Computed values

| Formula | System | Theory | Remark | Result |
|---|---|---|---|---|
| Si(100)-(2×1) with two H atoms per dimer, one at each end | surface Si atom (bonded to H and 2 Si, and to Sn of the adsorbate; 0.1 Å above the adsorbate-free surface's top heavy atom) beside reacted Sn(NMe2)4 (split into C6H18N3Sn (on Si) and C2H6N (on Si)), coverage 0.85 per nm² | r²SCAN ΔSCF on r²SCAN+rVV10 geometries | its lab check passed, but had no case like this; other products may be lower | BE(Si 2p3/2) relative to E_vac of the surface prior to adsorption (single-line experimental calibration) 104.15 eV; Si 2p3/2 chemical shift referenced to the substrate's own Si 2p3/2 line 0.30 eV; Si 2p3/2 initial-state shift vs. the substrate line 0.17 eV; final-state contribution to the Si 2p3/2 core-level shift relative to the substrate peak 0.13 eV |
| clean β-Si3N4(0001) surface | surface Si atom (bonded to 3 N, and to Br of the adsorbate; 0.3 Å below the adsorbate-free surface's top heavy atom) beside intact adsorbed HBr, coverage 0.67 per nm² | r²SCAN ΔSCF on r²SCAN+rVV10 geometries | its lab check passed, but had no case like this; the surface is metastable, as it has a lower form; at best metastable, as a reacted form is lower | BE(Si 2p3/2) relative to E_vac of the surface prior to adsorption (single-line experimental calibration) 107.18 eV; Si 2p3/2 chemical shift referenced to the substrate's own Si 2p3/2 line 0.37 eV; Si 2p3/2 initial-state shift vs. the substrate line 0.45 eV; final-state contribution to the Si 2p3/2 core-level shift relative to the substrate peak -0.08 eV |
| clean (010) face of orthorhombic NiSi (Pnma, shortest axis b) | surface Si atom (bonded to 4 Ni and Si, and to I of the adsorbate; 0.1 Å above the adsorbate-free surface's top heavy atom) beside reacted HI (split into I (on Si) and H (on Si)), coverage 0.89 per nm² | r²SCAN ΔSCF on r²SCAN+rVV10 geometries | its lab check passed, but had no case like this; the thin slab distorts; the surface is metastable, as it has a lower form; other products may be lower | Si 2p3/2 XPS peak position on a Fermi-referenced binding-energy scale calibrated with one measured line 99.64 eV; Si 2p3/2 chemical shift referenced to the substrate's own Si 2p3/2 line 0.07 eV; Si 2p3/2 initial-state shift vs. the substrate line 0.06 eV; final-state contribution to the Si 2p3/2 core-level shift relative to the substrate peak 0.01 eV |
| amorphous SiO2 with 2.1 OSiMe3 and 2.1 OH per nm² | surface Si atom (bonded to 4 O; 4.1 Å below the surface's top heavy atom; one of 6 alike) | HSE06 ΔSCF on r²SCAN+rVV10 geometries | its lab check passed, but had no case like this; one small patch, and a learned potential made the glass; the surface is metastable, as it has a lower form | Si 2p3/2 binding energy (referenced to the vacuum level, calibrated to one measured line) 108.20 eV; Si 2p3/2 chemical shift referenced to the substrate's own Si 2p3/2 line -0.22 eV |
| bare CoSi2(111), ending in a Si-Co-Si trilayer | Si atom (in C8H21N2Si; bonded to H and 2 N, and to Co of the surface) of reacted SiH2(NEt2)2 (split into C8H21N2Si (on Co and Si) and H (on Co)), coverage 0.91 per nm² | PBEsol ΔSCF on r²SCAN+rVV10 geometries | its lab check passed, but had no case like this; other products may be lower | Si 2p3/2 XPS peak position on a Fermi-referenced binding-energy scale calibrated with one measured line 100.91 eV; Si 2p3/2 chemical shift referenced to the substrate's own Si 2p3/2 line 1.34 eV |
| clean C54-TiSi2(001) | surface Si atom (bonded to Si and 4 Ti, and to Ta of the adsorbate; 0.1 Å below the adsorbate-free surface's top heavy atom; one of 2 alike) beside reacted TaCl5 (split into Cl4Ta (on Si and Ti) and Cl (on Ti)), coverage 0.64 per nm² | PBEsol ΔSCF on r²SCAN+rVV10 geometries | its lab check passed, but had no case like this; the thin slab distorts; the surface is metastable, as it has a lower form; other products may be lower | Si 2p3/2 XPS peak position on a Fermi-referenced binding-energy scale calibrated with one measured line 99.24 eV; Si 2p3/2 chemical shift referenced to the substrate's own Si 2p3/2 line 0.09 eV |
| pristine surface of amorphous InGaZnO4 | Si atom (bonded to 2 H and N, and to O of the surface) of intact adsorbed SiH3(NiPr2), coverage 0.86 per nm² | HSE06 ΔSCF on r²SCAN+rVV10 geometries | its lab check passed, but had no case like this; one small patch, and a learned potential made the glass; partly dissociated, with a bond stretched by over 18%; at best metastable, as a reacted form is lower; a bond of the surface opens | BE(Si 2p3/2) relative to E_vac of the surface prior to adsorption (single-line experimental calibration) 107.38 eV |
| clean (10-10) surface of wurtzite ZnO | Si atom (in C3H9Si; bonded to 3 C, and to O of the surface) of the adsorbed product of the step SiMe3(NMe2) → SiMe3* + NMe2*, coverage 0.75 per nm² | PBEsol ΔSCF on r²SCAN+rVV10 geometries | its lab check passed, but had no case like this; the product may have lower forms | BE(Si 2p3/2) relative to E_vac of the surface prior to adsorption (single-line experimental calibration) 106.23 eV |
| hydroxylated m-HfO2(-111) with terminal and bridging OH coverages of 2.3 and 2.3 nm⁻² | Si atom (in C3H9Si; bonded to 3 C, and to O of the surface) of reacted SiMe3(OMe) (split into C3H9Si (on O) and CH3O (on Hf)), coverage 0.76 per nm² | HSE06 ΔSCF on r²SCAN+rVV10 geometries | its lab check passed, but had no case like this; other products may be lower | BE(Si 2p3/2) relative to E_vac of the surface prior to adsorption (single-line experimental calibration) 106.24 eV |